Computed values

Calculations on Ag3Bi (Pmmn, no. 59) with HSE06 hybrid DFT yield a bandgap calculated with spin–orbit coupling (SOC) of 0.00 eV.
Calculations on AlIrZr4 (I422, no. 97) with r2SCAN meta-GGA yield a real part of the dielectric constant at a wavelength of 633 nm of -4.8 and an imaginary part of the dielectric constant at a wavelength of 633 nm of 18.
With r2SCAN meta-GGA, we obtain for Ca2GaZn (P4/mmm, no. 123) a density of states at the Fermi level of 0.44 per eV per atom.
With r2SCAN meta-GGA, we obtain for F6InNb (Fm-3m, no. 225) a density of 2.61 g/cm³.
With r2SCAN meta-GGA, we obtain for Ga3MgSn (Pmmn, no. 59) an imaginary dielectric function ε2 (interband only) at 3 eV of 11 and an imaginary dielectric function ε2 (interband only) at 5 eV of 2.1.
Calculations on KLi3S12U4 (Im-3, no. 204) with r2SCAN meta-GGA yield an energy above hull (E_hull) of 77 meV/atom, an atomisation energy per atom of 4.68 eV/atom, a density of 4.87 g/cm³ and a ΔEf with SOC of -1.548 eV/atom.
Calculations on AsBrEuO2 (P2_1/m, no. 11) with r2SCAN meta-GGA yield an average partial charge on europium by Bader partitioning of 1.60 e, an average partial charge on arsenic by Bader partitioning of 1.72 e, an average partial charge on oxygen by Bader partitioning of -1.27 e and an average partial charge on bromine by Bader partitioning of -0.77 e.
With r2SCAN meta-GGA, we obtain for GaH3Li (P2_1/c, no. 14) an average partial charge on lithium by Bader partitioning of 0.90 e, an average partial charge on gallium by Bader partitioning of 0.70 e and an average partial charge on hydrogen by Bader partitioning of -0.53 e.
With r2SCAN meta-GGA, we obtain for MnOSSr (Cmc2_1, no. 36) a formation energy from the elements of -2.2 eV/atom.
With r2SCAN meta-GGA, we obtain for NiRhIr4 (P4/mmm) a volume of 14 Å3/atom.
Calculations on Rb2ThI4Cl2 (C2/m) with r²SCAN+SOC yield a valence-band spin-splitting energy of 0.00 meV, an α (VB spin splitting) of 0.00 eV Å, a SOC-induced conduction-band spin splitting of 0.00 meV and a spin-splitting coefficient αCB of 0.00 eV Å.
With r2SCAN meta-GGA, we obtain for VFeCoNi (Pmmm) a V 3d orbital occupancy per atom of 3.9, an occupied V 3d band center relative to the Fermi level of -2.65 eV, a Fe 3d orbital occupancy per atom of 6.7, an occupied Fe 3d band center relative to the Fermi level of -3.05 eV, a Co 3d orbital occupancy per atom of 7.9 and an occupied Co 3d band center relative to the Fermi level of -2.44 eV.
Calculations on AuEuGdTe3 (P2_1/m, no. 11) with r²SCAN+rVV10 yield a magnetic moment of 2.3 μB/atom.
Calculations on Mg2Pd2Sn (P4/mbm) with r2SCAN meta-GGA yield a principal EFG component Vzz at the Mg site of 1.37 ×10²¹ V/m², an electric field gradient asymmetry η at the magnesium nucleus of 0.57, an absolute value of the nuclear quadrupole coupling constant of magnesium of 6.58 MHz, a highest NQR transition frequency for Mg of 1.87 MHz, a principal EFG component Vzz at the Pd site of -2.56 ×10²¹ V/m² and an electric field gradient asymmetry η at the palladium nucleus of 0.06.
Calculations on TlInHfBr6 (P-31c) with r²SCAN+rVV10 yield an average partial charge on thallium by Bader partitioning of 0.73 e, an average partial charge on indium by Bader partitioning of 0.78 e, an average partial charge on hafnium by Bader partitioning of 2.31 e and an average partial charge on bromine by Bader partitioning of -0.64 e.
Calculations on CGaMn2 (R3m, no. 160) with r2SCAN meta-GGA yield a formation energy from the elements of -0.1 eV/atom.
With r²SCAN+rVV10, we obtain for C12H6N4 (C2/c, no. 15) a formation energy from the elements of 0.2 eV/atom.
With r2SCAN meta-GGA, we obtain for FeS8V4 (P6_3/mmc, no. 194) a magnetic moment of 0.0 μB/atom.
With r2SCAN meta-GGA, we obtain for AlCo3Fe5Nb3 (P3m1, no. 156) a formation energy from the elements of -0.1 eV/atom.
With r2SCAN meta-GGA, we obtain for ZrNi2Au (I-4m2) a N(EF) including spin-orbit coupling of 0.30 per eV per atom.
With r²SCAN+rVV10, we obtain for AmBrO5Te2 (I4/mmm, no. 139) a principal EFG component Vzz at the Br site of -6.74 ×10²¹ V/m², an electric field gradient asymmetry η at the bromine nucleus of 0.24, an absolute value of the nuclear quadrupole coupling constant of bromine of 50.3 MHz and a highest NQR transition frequency for Br of 25.4 MHz.
Calculations on O6PaRb2Ta (P4mm, no. 99) with r²SCAN+SOC yield a valence-band spin-splitting energy of 100 meV, an α (VB spin splitting) of 0.50 eV Å and a SOC-induced conduction-band spin splitting of 9 meV.
Calculations on FrPSn (P6_3mc, no. 186) with HSE06 hybrid DFT yield a calculated smallest direct band-gap energy Eg,dir of 0.76 eV, a bandgap calculated with spin–orbit coupling (SOC) of 0.70 eV and a calculated smallest direct gap including spin–orbit coupling (SOC) of 0.75 eV.
With r2SCAN meta-GGA, we obtain for BaIn6Ni4 (I-42m, no. 121) an optical reflectivity R at 450 nm of 56 %, an optical reflectivity R at 550 nm of 58 %, an optical reflectivity R at 633 nm of 58 % and an optical reflectivity R at 650 nm of 58 %.